{"formula": "Ag2 B1 O4 Sc1", "sg": "I-4", "case": "[100], [001] shear strain component = +2.4%", "xc": "PBEsol", "energy relative to the unstrained cell [meV/atom]": 0.127, "shear stress [GPa]": 0.199}
{"formula": "rhombohedral LaFeO3", "sg": "R-3c", "case": "+2.4% biaxial strain in the (0001) plane", "xc": "PBEsol", "remark": "doubtful", "energy relative to the unstrained cell [meV/atom]": 11.30, "mean in-plane stress, positive in tension [GPa]": 6.472}
{"formula": "Mg5ZnO6", "sg": "P-6m2", "case": "+2% biaxial strain in the (11-20) plane", "xc": "PBEsol", "energy relative to the unstrained cell [meV/atom]": 4.811, "mean in-plane stress, positive in tension [GPa]": 3.659}
{"formula": "As1 In4 P1 Sb2", "sg": "Cm", "case": "[010], [100] shear strain component = +3.6%", "xc": "r²SCAN0", "energy relative to the unstrained cell [meV/atom]": 2.867, "shear stress [GPa]": 0.845}
{"formula": "InGaAlAs3", "sg": "P3m1", "case": "-1.5% uniaxial strain along [0001]", "xc": "GFN1-xTB (tight binding)", "energy relative to the unstrained cell [meV/atom]": 1.167, "uniaxial stress, positive in tension [GPa]": -1.115}
{"formula": "Ca6 O2 Se3", "sg": "C2/m", "case": "-0.5% biaxial strain parallel to (001)", "xc": "r2SCAN", "energy relative to the unstrained cell [meV/atom]": 0.443, "mean in-plane stress, positive in tension [GPa]": -0.623}
{"formula": "rocksalt ZnO", "case": "+1.5% biaxial strain parallel to (110)", "xc": "AM05", "energy relative to the unstrained cell [meV/atom]": 3.895, "mean in-plane stress, positive in tension [GPa]": 4.318}
{"formula": "3R-ScCuO2", "case": "+1% biaxial strain parallel to (11-20)", "xc": "MACE-MPA-0 (machine-learned potential)", "energy relative to the unstrained cell [meV/atom]": 2.356, "mean in-plane stress, positive in tension [GPa]": 2.849}
{"formula": "Ga6Se5S", "sg": "P3m1", "case": "+2.4% uniaxial strain along [1-100]", "xc": "LDA", "energy relative to the unstrained cell [meV/atom]": 3.493, "uniaxial stress, positive in tension [GPa]": 2.134}
{"formula": "Ag2 Al2 S1 Se3", "sg": "C2", "case": "+3.6% strain applied along the [100] axis", "xc": "PBEsol", "energy relative to the unstrained cell [meV/atom]": 4.239, "uniaxial stress, positive in tension [GPa]": 1.697}
{"formula": "In2Ga2As3Sb", "sg": "P3m1", "case": "-1% biaxial strain in the (0001) plane", "xc": "GFN1-xTB (tight binding)", "energy relative to the unstrained cell [meV/atom]": 1.535, "mean in-plane stress, positive in tension [GPa]": -0.955}
{"formula": "titanite-type CaGe2O5", "sg": "C2/c", "case": "(001) biaxial strain, ε_∥ = +2%, ε_⊥ = 0", "xc": "r2SCAN", "energy relative to the unstrained cell [meV/atom]": 9.280, "mean in-plane stress, positive in tension [GPa]": 6.236}